Calculated properties

hexagonal Mo3NbS4Se4 [P-6m2]
functional: HISS
density of states within about 0.4 eV of the Fermi level: 0.168 states/eV per atom

rhombohedral Sn4Ti6Hf [R-3m], neutral Hf monovacancy, 44-atom supercell
functional: DFT-PBEsol
density of states within about 0.4 eV of the Fermi level: 1.096 states/eV per atom

CaCuO2 [P4/mmm], In substituting for Ca, 1 in 8
functional: DFT (LDA)
density of states within about 0.4 eV of the Fermi level: 0.168 states/eV per atom

tetragonal PdPt4Ru [P4/mmm], neutral Pd monovacancy, 54-atom supercell
functional: GAM
density of states within about 0.4 eV of the Fermi level: 1.383 states/eV per atom

tetragonal AuPd4Ca5 [P4/mmm], neutral Ca-on-Pd antisite (next to 8 Ca and 6 Pd), 40-atom supercell
functional: BEEF-vdW
density of states within about 0.4 eV of the Fermi level: 0.411 states/eV per atom

monoclinic Mo4Zr3HfSi4 [Pm]
functional: SCAN+rVV10
density of states within about 0.4 eV of the Fermi level: 0.425 states/eV per atom

Ta2CrFe [Fm-3m], Cu substituting for Fe, 1 in 8
functional: hybrid DFT (HSE06)
density of states within about 0.4 eV of the Fermi level: 0.249 states/eV per atom

rhombohedral Ni4SrO8 [R-3m], B-on-O substitution (site 1 of 2), sublattice concentration 1/16
functional: hybrid DFT (HSE06)
density of states within about 0.4 eV of the Fermi level: 0.165 states/eV per atom
spin polarisation near the Fermi level: 99.92 %
net spin moment of the cell: 9 μB
largest spin moment on one atom: 1.497 μB

tetragonal Al2Rh3Mo [P4/mmm], Fe-on-Rh substitution (13-fold site), sublattice concentration 1/12
functional: DFT (r2SCAN)
density of states within about 0.4 eV of the Fermi level: 0.340 states/eV per atom

monoclinic TiHf2N3 [P21/m], S-on-N substitution (next to 5 Hf and 1 Ti), sublattice concentration 1/12
functional: hybrid DFT (HSE06)
density of states within about 0.4 eV of the Fermi level: 0.290 states/eV per atom

MgCrPd6 [Pmmm], V substituting for Cr, 1 in 4
functional: DFT (r2SCAN)
density of states within about 0.4 eV of the Fermi level: 0.893 states/eV per atom
spin polarisation near the Fermi level: -1.84 %
largest spin moment on one atom: 3.485 μB

Mn [P63/mmc]
functional: DFT (r2SCAN)
density of states within about 0.4 eV of the Fermi level: 1.252 states/eV per atom

FePt2 [I41/amd]
functional: hybrid DFT (HSE06)
density of states within about 0.4 eV of the Fermi level: 0.376 states/eV per atom
spin polarisation near the Fermi level: -24.36 %
largest spin moment on one atom: 3.582 μB

tetragonal InIrCa2N [P4/mmm]
functional: DFT (r2SCAN)
density of states within about 0.4 eV of the Fermi level: 0.428 states/eV per atom

orthorhombic NiIr3Si2 [Pmc21], Ga-on-Si substitution (next to 9 Ir and 1 Ni), sublattice concentration 1/8
functional: r2SCAN+rVV10+SOC
density of states within about 0.4 eV of the Fermi level: 0.557 states/eV per atom

rhombohedral Sn3Au2Pt [R-3c], Ga-on-Sn substitution, sublattice concentration 1/12
functional: DFT (LDA)
density of states within about 0.4 eV of the Fermi level: 0.392 states/eV per atom

Zr2Mn3Ge4 [Fmmm]
functional: DFT (r2SCAN)
density of states within about 0.4 eV of the Fermi level: 0.358 states/eV per atom
spin polarisation near the Fermi level: 12.18 %
largest spin moment on one atom: 2.627 μB

trigonal Cu7Pt4Rh [P-3m1]
functional: hybrid DFT (HSE06)
density of states within about 0.4 eV of the Fermi level: 0.370 states/eV per atom
shear modulus (Hill average): 77.48 GPa
Young's modulus (Hill average): 204.7 GPa
elastic constant C11: 356.9 GPa
elastic constant C12: 129.4 GPa
elastic constant C13: 116.6 GPa

Ag10In3SnSb2 [Pm], neutral Sb vacancy (next to 5 Ag, 2 In and 2 Sn), 32-atom cell
functional: DFT (r2SCAN)
density of states within about 0.4 eV of the Fermi level: 0.320 states/eV per atom

monoclinic Ag3Te2 [P2]
functional: vdW-DF3-opt2
density of states within about 0.4 eV of the Fermi level: 0.480 states/eV per atom

monoclinic SnNiTe4 [P2/m], neutral Sn monovacancy, 24-atom supercell
functional: DFT (r2SCAN)
density of states within about 0.4 eV of the Fermi level: 0.506 states/eV per atom

hexagonal SnIrZr [P-62c], Mn-on-Ir substitution (10-fold site), sublattice concentration 1/12
functional: DFT (r2SCAN)
density of states within about 0.4 eV of the Fermi level: 0.389 states/eV per atom

orthorhombic WV6Ge [Amm2], neutral Ge-on-vanadium antisite (site 1 of 4), 32-atom supercell
functional: DFT-PBEsol
density of states within about 0.4 eV of the Fermi level: 0.844 states/eV per atom

ScCo4Zn [F-43m], neutral Zn vacancy, 24-atom cell
functional: DFT (r2SCAN)
density of states within about 0.4 eV of the Fermi level: 0.861 states/eV per atom
spin polarisation near the Fermi level: -57.66 %
net spin moment of the cell: 23.38 μB
largest spin moment on one atom: 1.810 μB